First-principles data

Fe₂As₂SbP in C2/m | PET-OMat-S (machine-learned potential) | formation energy from the elements -0.22 eV per atom
Cs₂CdGeTe₄ in I4̄2m | HSE | formation energy from the elements -0.72 eV per atom
HfNbTaTiC₄ in P1̄ | MACE-MPA-0 (machine-learned potential) | formation energy from the elements -0.81 eV per atom
intermetallic TaNb₃Cr₃ in P6mm | r²SCAN | formation energy from the elements 0.14 eV per atom